Simulation summary

crystal; case; functional; remark; result
gold diffusion along the Σ11 (113)[1-10] symmetric tilt grain boundary in face-centered cubic rhodium; -; DFT (r2SCAN); this method missed its lab check; "E(substitutional Au) − E(most stable Au state there) 0.00 eV; relative energy of the substitutional Au–vacancy pair on Rh sites, referenced to the most stable Au state there 1.28 eV"
Au diffusion along the coincidence interface of Cu(111) with Ti-terminated TiN(111); matched at 4:3 surface cells, rotated by 30°, TiN strained by -2.4% and -2.4%; DFT (PBEsol); "the same calculation in r2SCAN missed its lab check; an idealized interface"; "E(substitutional Au) − E(most stable Au state there) 0.00 eV; relative energy of the substitutional Au–vacancy pair on Cu sites, referenced to the most stable Au state there 0.82 eV; energy of the Au interstitial/interstitialcy relative to the lowest-energy Au configuration there 1.09 eV"